[PBEsol] Ga diffusion along the Σ5(210)[001] STGB in fcc Cu (remark: the same calculation in r2SCAN missed its lab check): activation energy including any defect formation (along [001]) = 0.81 eV, activation energy including any defect formation (along [1-20]) = 0.81 eV